DFT results

formula, functional, valence band offset Ev(SrHCl) − Ev(InP) [eV], conduction band offset Ec(SrHCl) − Ec(InP) [eV]
"P4/nmm SrHCl(001) on F-43m InP(110), fit 2", r²SCAN+rVV10 with HSE06 band edges, -1.86, 1.80